## Ga3 Nb1 Ru4 (Im3̄m, no. 229)
DFT-r2SCAN results
shear modulus: 102 GPa
Young's modulus (Y): 267 GPa

## N4 Nb3 (Pm3̄m, no. 221)
DFT-r2SCAN results
shear modulus: 193 GPa
Young's modulus (Y): 480 GPa

## B2 La1 Rh1 Ru2 (Pmma, no. 51)
DFT-r2SCAN results
shear modulus: 107 GPa
Young's modulus (Y): 276 GPa

## Bi2Nb8O7 (I4/mmm)
DFT-r2SCAN results
shear modulus: 46 GPa
Young's modulus (Y): 116 GPa

## Ba3 O15 Rb2 Ta2 W2 (P3̄m1, no. 164)
DFT-r2SCAN results
shear modulus: 46 GPa
Young's modulus (Y): 117 GPa

## O4 Sc5 (P3̄m1, no. 164)
DFT-r2SCAN results
shear modulus: 92 GPa
Young's modulus (Y): 231 GPa

## Be11 S12 Zn2 (C2/c, no. 15)
DFT-r2SCAN results
shear modulus: 59 GPa
Young's modulus (Y): 144 GPa

## Ge1 Hg1 Te1 (P3m1, no. 156)
r2SCAN+rVV10 results
shear modulus: 13 GPa
Young's modulus (Y): 34 GPa

## Co4 Ir1 Rh1 (P4/mmm, no. 123)
DFT-r2SCAN results
shear modulus: 90.1 GPa
Young's modulus (Y): 239 GPa

## Fe2 Ge1 Mn1 N1 (I4/mcm, no. 140)
DFT-r2SCAN results
shear modulus: 73 GPa
Young's modulus (Y): 184 GPa

## Po4 Te1 Th1 (Cmcm, no. 63)
r2SCAN+D4 results
shear modulus: 6 GPa
Young's modulus (Y): 17 GPa

## O1 Ta8 (I4/mmm, no. 139)
DFT-r2SCAN results
shear modulus: 92 GPa
Young's modulus (Y): 243 GPa